Calculated properties

| formula | case | theory | remark | result |
|---|---|---|---|---|
| BHN(CH$_3$)$_2$(ads) → BN(CH$_3$)$_2$(ads) + H(ads) on the Mo(321) surface | - | harmonic transition-state theory on r2SCAN+rVV10//rev-vdW-DF2 | the same calculation in rev-vdW-DF2 missed its lab check on barriers | log10 k$_f$(200 °C) in s⁻¹ 12.0; log10 k$_f$(300 °C) in s⁻¹ 12.2; log10 k$_f$(400 °C) in s⁻¹ 12.3; base-10 logarithm of the per-site reverse rate constant in s⁻¹ at 300 °C and unit coverages 8.0 |
| CH$_3$CH$_2$CH$_2$CH$_3$(ads) → CH$_3$CH$_2$CH$_2$CH$_2$(ads) + H(ads) on the Co(0001) surface | - | harmonic transition-state theory on RPBE//rev-vdW-DF2 | the reactant is unbound in this method, so this means little | log10 k$_f$(200 °C) in s⁻¹ 0.8; log10 k$_f$(300 °C) in s⁻¹ 2.7; log10 k$_f$(400 °C) in s⁻¹ 4.1 |
| reaction Ir(EtCp)* + O* → Ir* + cyclo[C(CH2CH3)(O)CHCHCHCH]* on Ir(211) | - | harmonic transition-state theory on RPBE//rev-vdW-DF2 | the saddle is only one stage's, and another may be higher; DFT didn't follow the whole path | log10 of the forward rate constant in site⁻¹ s⁻¹ at 200 °C and unit coverages -22.5; log10 of the forward rate constant in site⁻¹ s⁻¹ at 300 °C and unit coverages -16.5; log10 of the forward rate constant in site⁻¹ s⁻¹ at 400 °C and unit coverages -12.3; base-10 logarithm of the per-site reverse rate constant in s⁻¹ at 300 °C and unit coverages -7.9 |
| the reaction Al(CH3CH(CH2)CH3)3Cl* + TaCl4* → Al(CH3CH(CH2)CH3)2Cl* + Ta(CH3CH(CH2)CH3)Cl4* on Al-terminated Al3Ta(110) | - | harmonic transition-state theory on r2SCAN+rVV10//rev-vdW-DF2 | the same calculation in rev-vdW-DF2 missed its lab check on barriers; the program warned about an electronic state; the surface itself rearranges | log10 of the forward rate constant in site⁻¹ s⁻¹ at 200 °C and unit coverages -12.9; log10 of the forward rate constant in site⁻¹ s⁻¹ at 300 °C and unit coverages -8.6; log10 of the forward rate constant in site⁻¹ s⁻¹ at 400 °C and unit coverages -5.6 |
| cyclo[C(C(C)(CH$_2$))CCC(CH$_3$)(O)CHCH]* → cyclo[C(C(C)(CH))CCC(CH$_3$)(O)CHCH]* + H* on Ru(10$\bar{1}$1) | - | harmonic transition-state theory on optB88-vdW//rev-vdW-DF2 | the same calculation in rev-vdW-DF2 missed its lab check on barriers | log10 k$_f$(200 °C) in s⁻¹ 5.4; log10 k$_f$(300 °C) in s⁻¹ 6.8; log10 k$_f$(400 °C) in s⁻¹ 7.8; base-10 logarithm of the per-site reverse rate constant in s⁻¹ at 300 °C and unit coverages 7.2 |
| the reaction CH3C* → CH2C* + H* on Si-terminated hexagonal MoSi2(10-11) | - | harmonic transition-state theory on optB88-vdW//rev-vdW-DF2 | the same calculation in rev-vdW-DF2 missed its lab check on barriers | log10 k$_f$(200 °C) in s⁻¹ 9.4; log10 k$_f$(300 °C) in s⁻¹ 9.9; log10 k$_f$(400 °C) in s⁻¹ 10.3; base-10 logarithm of the per-site reverse rate constant in s⁻¹ at 300 °C and unit coverages 8.0 |
| reaction NiO(dmap)* → Ni(dmap)* + O* on Ni(111) | dmap: 1-dimethylamino-2-propoxide | harmonic transition-state theory on RPBE//rev-vdW-DF2 | - | log10 k$_f$(200 °C) in s⁻¹ 10.5; log10 k$_f$(300 °C) in s⁻¹ 10.9; log10 k$_f$(400 °C) in s⁻¹ 11.2; base-10 logarithm of the per-site reverse rate constant in s⁻¹ at 300 °C and unit coverages 11.0 |
| reaction Ti(N(CH3)2)2(NH)* + H* → Ti(N(CH3)2)(NH)* + HN(CH3)2* on N/Ti-terminated TiN(100) | - | harmonic transition-state theory on RPBE//rev-vdW-DF2 | the saddle is only one stage's, and another may be higher; DFT didn't follow the whole path | log10 of the forward rate constant in site⁻¹ s⁻¹ at 200 °C and unit coverages -0.2; log10 of the forward rate constant in site⁻¹ s⁻¹ at 300 °C and unit coverages 2.3; log10 of the forward rate constant in site⁻¹ s⁻¹ at 400 °C and unit coverages 4.0; base-10 logarithm of the per-site reverse rate constant in s⁻¹ at 300 °C and unit coverages 7.9 |
| dissociation of adsorbed AlCl2F into AlCl2* and F* on Al-terminated Al3Ti(110) | - | harmonic transition-state theory on RPBE//rev-vdW-DF2 | - | log10 k$_f$(200 °C) in s⁻¹ 7.5; log10 k$_f$(300 °C) in s⁻¹ 8.5; log10 k$_f$(400 °C) in s⁻¹ 9.2; base-10 logarithm of the per-site reverse rate constant in s⁻¹ at 300 °C and unit coverages 11.3; log10 of the probability of reaction per surface impingement from the gas at 300 °C 0.0 |
| CH$_3$(a) → CH$_2$(a) + H(a) on the Si-terminated (111) face of CoSi$_2$ | - | harmonic transition-state theory on optB88-vdW//rev-vdW-DF2 | the same calculation in rev-vdW-DF2 missed its lab check on barriers | log10 k$_f$(200 °C) in s⁻¹ 4.9; log10 k$_f$(300 °C) in s⁻¹ 6.2; log10 k$_f$(400 °C) in s⁻¹ 7.2; base-10 logarithm of the per-site reverse rate constant in s⁻¹ at 300 °C and unit coverages 9.3 |
| the reaction SiHF2* → SiHF* + F* on Ni/Si-terminated NiSi(111) | - | harmonic transition-state theory on rev-vdW-DF2 | this method missed its lab check on barriers; the saddle has no imaginary mode on a rigid slab | log10 k$_f$(200 °C) in s⁻¹ 6.7; log10 k$_f$(300 °C) in s⁻¹ 7.7; log10 k$_f$(400 °C) in s⁻¹ 8.3; base-10 logarithm of the per-site reverse rate constant in s⁻¹ at 300 °C and unit coverages 4.6 |
| scission of surface-bound Rh(C$_2$H$_5$)(CO)$_2$ into surface-bound Rh(CO)$_2$ and C$_2$H$_5$ on Rh(111) | - | harmonic transition-state theory on optB88-vdW//rev-vdW-DF2 | the same calculation in rev-vdW-DF2 missed its lab check on barriers | log10 k$_f$(200 °C) in s⁻¹ 8.1; log10 k$_f$(300 °C) in s⁻¹ 8.8; log10 k$_f$(400 °C) in s⁻¹ 9.4; base-10 logarithm of the per-site reverse rate constant in s⁻¹ at 300 °C and unit coverages 8.9 |
| reaction Al(N(CH3)2)2(Cp)* → Al(N(CH3)2)(Cp)* + N(CH3)2* on Al-terminated θ-CuAl2(001) | - | harmonic transition-state theory on optB88-vdW//rev-vdW-DF2 | the same calculation in rev-vdW-DF2 missed its lab check on barriers | log10 k$_f$(200 °C) in s⁻¹ 7.0; log10 k$_f$(300 °C) in s⁻¹ 8.1; log10 k$_f$(400 °C) in s⁻¹ 8.9; base-10 logarithm of the per-site reverse rate constant in s⁻¹ at 300 °C and unit coverages 6.3; log10 of the probability of reaction per surface impingement from the gas at 300 °C 0.0 |
| decomposition of surface-bound SiF$_3$N(CH$_3$)$_2$ to surface-bound N(CH$_3$)$_2$ and SiF$_3$ on silicon-terminated C54-TiSi$_2$(111) | - | harmonic transition-state theory on RPBE//rev-vdW-DF2 | the barrier may be too low, as DFT didn't follow the whole path; DFT didn't follow the whole path; the reactant is unbound in this method, so this means little | log10 k$_f$(200 °C) in s⁻¹ 2.1; log10 k$_f$(300 °C) in s⁻¹ 3.7; log10 k$_f$(400 °C) in s⁻¹ 4.9 |
| CH$_2$CHC* → CH$_2$* + CHC* on Si-terminated PtSi(011) (lattice parameters b < a < c) | - | harmonic transition-state theory on optB88-vdW//rev-vdW-DF2 | the same calculation in rev-vdW-DF2 missed its lab check on barriers | log10 k$_f$(200 °C) in s⁻¹ 0.0; log10 k$_f$(300 °C) in s⁻¹ 2.6; log10 k$_f$(400 °C) in s⁻¹ 4.4; base-10 logarithm of the per-site reverse rate constant in s⁻¹ at 300 °C and unit coverages 6.1 |
| the reaction CH2NH2* → CHNH2* + H* on Si-terminated NbSi2(10-12) | - | harmonic transition-state theory on optB88-vdW//rev-vdW-DF2 | the same calculation in rev-vdW-DF2 missed its lab check on barriers; the surface itself rearranges | log10 k$_f$(200 °C) in s⁻¹ 2.3; log10 k$_f$(300 °C) in s⁻¹ 4.2; log10 k$_f$(400 °C) in s⁻¹ 5.5; base-10 logarithm of the per-site reverse rate constant in s⁻¹ at 300 °C and unit coverages 5.2 |